{"compound": "LaH₂I", "space_group": "P-3m1", "method": "HSE06+D3", "computed band gap [eV]": 3.0}